Computed values

At the DFT-PBEsol level, HgCd5S3Se3 in P3m1 (remark: doubtful: the gap is so narrow that the bands may be inverted) shows a mean electron mass of 0.04 m_e.